Calculated properties

| Crystal | Symmetry | Case | Method | Remark | Lowest optical phonon at the zone centre (negative if imaginary) [cm⁻¹] |
|---|---|---|---|---|---|
| BeCu2ZrS4 | I-42m, tetragonal | - | SevenNet-0 (machine-learned potential) | - | 53.10 |
| Cd3Be2S3Te2 | I-4m2, tetragonal | - | PBEsol | - | 34.98 |
| Hf3Ta2WN6 | P3m1 | - | SevenNet-l3i5 (machine-learned potential) | - | 51.25 |
| NaNbO3 | Pm-3m, cubic | - | PET-OMat-S+D3(BJ) (machine-learned potential) | - | -167.4 |
| SrAgSn | P-62m, hexagonal | - | PET-MAD-S 1.6 (machine-learned potential) | - | 65.92 |
| C18H10Cl2N2O4 | P21/c, monoclinic | at a pressure of 4.5 GPa | r2SCAN+D3(BJ) | - | 55.83 |
| NpPt2Ge2 | I4/mmm, tetragonal | - | MACE-MPA-0 (machine-learned potential) | not the ground state | 48.43 |
| In5PAs3Sb | Imm2 | - | PBEsol | - | 34.94 |